We ran r²SCAN + SOC on holes in cubic AuSbF6 (#225) (remark: The undoped crystal's own electrons and holes change the coefficient by 10 μV/K or more up to 10²⁰ per cm³ at 600 K and up to 10²⁰ at 900 K, and the second set's often at heavier doping and lower temperature too. Those values, of which some even have their sign reversed, hang on the gap, and on giving electrons and holes the same relaxation time. r2SCAN usually makes a gap too narrow. HSE06 gives these bands a gap of 1.70 eV) and found that its Seebeck coefficient at 900 K and a carrier concentration of 1e+18 cm⁻³ is -214 uV/K, its Seebeck coefficient at 900 K and a carrier concentration of 1e+19 cm⁻³ is -203 uV/K, its Seebeck coefficient at 900 K and a carrier concentration of 1e+20 cm⁻³ is 86 uV/K and its Seebeck coefficient at 900 K and a carrier concentration of 1e+21 cm⁻³ is 249 uV/K.
We ran r²SCAN + SOC on electrons in BaTl2 (P63/mmc) (remark: The undoped crystal's own electrons and holes change the coefficient by 10 μV/K or more up to 10²⁰ per cm³ at 300 K, up to 10²¹ at 600 K and up to 10²¹ at 900 K, and the second set's often at heavier doping and lower temperature too. Those values hang on the overlap, and on giving electrons and holes the same relaxation time. r2SCAN can close a real gap. HSE06 gives these bands no gap) and found that its Seebeck coefficient at 900 K and a carrier concentration of 1e+18 cm⁻³ is -37 uV/K, its Seebeck coefficient at 900 K and a carrier concentration of 1e+19 cm⁻³ is -38 uV/K, its Seebeck coefficient at 900 K and a carrier concentration of 1e+20 cm⁻³ is -48 uV/K and its Seebeck coefficient at 900 K and a carrier concentration of 1e+21 cm⁻³ is -83 uV/K.
When holes in Ti2InC MAX phase is calculated with HSE06 + SOC, the Seebeck coefficient at 900 K and a carrier concentration of 1e+18 cm⁻³ is 16 uV/K, the Seebeck coefficient at 900 K and a carrier concentration of 1e+19 cm⁻³ is 16 uV/K, the Seebeck coefficient at 900 K and a carrier concentration of 1e+20 cm⁻³ is 16 uV/K and the Seebeck coefficient at 900 K and a carrier concentration of 1e+21 cm⁻³ is 16 uV/K.
We ran r²SCAN + SOC on electrons in tetragonal Sr4Bi2O (#107) (remark: The undoped crystal's own electrons and holes change the coefficient by 10 μV/K or more up to 10¹⁸ per cm³ at 900 K, and the second set's often at heavier doping and lower temperature too. Those values hang on the gap, and on giving electrons and holes the same relaxation time. r2SCAN usually makes a gap too narrow. HSE06 gives these bands a gap of 0.88 eV) and found that its Seebeck coefficient at 900 K and a carrier concentration of 1e+18 cm⁻³ is -436 uV/K, its Seebeck coefficient at 900 K and a carrier concentration of 1e+19 cm⁻³ is -316 uV/K and its Seebeck coefficient at 900 K and a carrier concentration of 1e+20 cm⁻³ is -157 uV/K.
When electrons in tetragonal LiHgPO4 (#113) is calculated with r²SCAN + SOC, the Seebeck coefficient at 900 K and a carrier concentration of 1e+18 cm⁻³ is -535 uV/K, the Seebeck coefficient at 900 K and a carrier concentration of 1e+19 cm⁻³ is -338 uV/K and the Seebeck coefficient at 900 K and a carrier concentration of 1e+20 cm⁻³ is -157 uV/K.
When electrons in orthorhombic SrIn2Se2S2 (#66) is calculated with r²SCAN + SOC, the Seebeck coefficient at 900 K and a carrier concentration of 1e+18 cm⁻³ is -646 uV/K, the Seebeck coefficient at 900 K and a carrier concentration of 1e+19 cm⁻³ is -448 uV/K, the Seebeck coefficient at 900 K and a carrier concentration of 1e+20 cm⁻³ is -260 uV/K and the Seebeck coefficient at 900 K and a carrier concentration of 1e+21 cm⁻³ is -100 uV/K.
When electrons in SrZnO2 (P3121) is calculated with HSE06 + SOC, the Seebeck coefficient at 900 K and a carrier concentration of 1e+18 cm⁻³ is -512 uV/K, the Seebeck coefficient at 900 K and a carrier concentration of 1e+19 cm⁻³ is -316 uV/K and the Seebeck coefficient at 900 K and a carrier concentration of 1e+20 cm⁻³ is -138 uV/K.
When holes in tetragonal Zr3Pt4Sb4 (#121) is calculated with r²SCAN + SOC (remark: The undoped crystal's own electrons and holes change the coefficient by 10 μV/K or more up to 10¹⁸ per cm³ at 900 K, and the second set's often at heavier doping and lower temperature too. Those values hang on the gap, and on giving electrons and holes the same relaxation time. HSE06 gives these bands a gap of 1.31 eV), the Seebeck coefficient at 900 K and a carrier concentration of 1e+18 cm⁻³ is 651 uV/K, the Seebeck coefficient at 900 K and a carrier concentration of 1e+19 cm⁻³ is 522 uV/K, the Seebeck coefficient at 900 K and a carrier concentration of 1e+20 cm⁻³ is 327 uV/K and the Seebeck coefficient at 900 K and a carrier concentration of 1e+21 cm⁻³ is 145 uV/K.
We ran HSE06 + SOC on electrons in hexagonal Mg2Mo3O8 (#186) (remark: The electrons are so heavy that they may hop rather than move in bands, which the calculation assumes) and found that its Seebeck coefficient at 900 K and a carrier concentration of 1e+18 cm⁻³ is -848 uV/K, its Seebeck coefficient at 900 K and a carrier concentration of 1e+19 cm⁻³ is -650 uV/K, its Seebeck coefficient at 900 K and a carrier concentration of 1e+20 cm⁻³ is -451 uV/K and its Seebeck coefficient at 900 K and a carrier concentration of 1e+21 cm⁻³ is -251 uV/K.
We ran DFT-HSE06 on electrons in TbAuSn (P63mc) and found that its Seebeck coefficient at 900 K and a carrier concentration of 1e+18 cm⁻³ is -20 uV/K, its Seebeck coefficient at 900 K and a carrier concentration of 1e+19 cm⁻³ is -20 uV/K, its Seebeck coefficient at 900 K and a carrier concentration of 1e+20 cm⁻³ is -26 uV/K and its Seebeck coefficient at 900 K and a carrier concentration of 1e+21 cm⁻³ is -51 uV/K.
When electrons in monoclinic ZnAl2Se2S2 (#5) is calculated with r²SCAN + SOC, the Seebeck coefficient at 900 K and a carrier concentration of 1e+18 cm⁻³ is -536 uV/K, the Seebeck coefficient at 900 K and a carrier concentration of 1e+19 cm⁻³ is -343 uV/K, the Seebeck coefficient at 900 K and a carrier concentration of 1e+20 cm⁻³ is -188 uV/K and the Seebeck coefficient at 900 K and a carrier concentration of 1e+21 cm⁻³ is -100 uV/K.
When holes in monoclinic Ca3Ga2Ge4O14 (#5) is calculated with HSE06 + SOC (remark: The holes are so heavy that they may hop rather than move in bands, which the calculation assumes), the Seebeck coefficient at 900 K and a carrier concentration of 1e+18 cm⁻³ is 802 uV/K, the Seebeck coefficient at 900 K and a carrier concentration of 1e+19 cm⁻³ is 604 uV/K, the Seebeck coefficient at 900 K and a carrier concentration of 1e+20 cm⁻³ is 405 uV/K and the Seebeck coefficient at 900 K and a carrier concentration of 1e+21 cm⁻³ is 205 uV/K.
We ran HSE06 + SOC on electrons in NaBa4Bi3O12 (Im-3m) and found that its Seebeck coefficient at 900 K and a carrier concentration of 1e+18 cm⁻³ is -498 uV/K, its Seebeck coefficient at 900 K and a carrier concentration of 1e+19 cm⁻³ is -303 uV/K and its Seebeck coefficient at 900 K and a carrier concentration of 1e+20 cm⁻³ is -130 uV/K.
When electrons in β-GaS (#194) is calculated with r²SCAN + SOC, the Seebeck coefficient at 900 K and a carrier concentration of 1e+18 cm⁻³ is -698 uV/K, the Seebeck coefficient at 900 K and a carrier concentration of 1e+19 cm⁻³ is -500 uV/K, the Seebeck coefficient at 900 K and a carrier concentration of 1e+20 cm⁻³ is -304 uV/K and the Seebeck coefficient at 900 K and a carrier concentration of 1e+21 cm⁻³ is -133 uV/K.
We ran HSE06 + SOC on electrons in rhombohedral YZnPO (#166) and found that its Seebeck coefficient at 900 K and a carrier concentration of 1e+18 cm⁻³ is -735 uV/K, its Seebeck coefficient at 900 K and a carrier concentration of 1e+19 cm⁻³ is -537 uV/K, its Seebeck coefficient at 900 K and a carrier concentration of 1e+20 cm⁻³ is -340 uV/K and its Seebeck coefficient at 900 K and a carrier concentration of 1e+21 cm⁻³ is -152 uV/K.
We ran r²SCAN + SOC on electrons in rhombohedral Rb2Pb(SeO4)2 (#166) and found that its Seebeck coefficient at 900 K and a carrier concentration of 1e+18 cm⁻³ is -666 uV/K, its Seebeck coefficient at 900 K and a carrier concentration of 1e+19 cm⁻³ is -468 uV/K, its Seebeck coefficient at 900 K and a carrier concentration of 1e+20 cm⁻³ is -275 uV/K and its Seebeck coefficient at 900 K and a carrier concentration of 1e+21 cm⁻³ is -106 uV/K.